{"formula": "Sn₃S₃Se₂Te", "sg": "P3m1", "xc": "M06-SX", "calculated band gap [eV]": 0.00}
{"formula": "RuAgCu2", "sg": "P2/m", "case": "+3.6% biaxial strain in the (001) plane", "xc": "MS2", "calculated band gap [eV]": 0.00}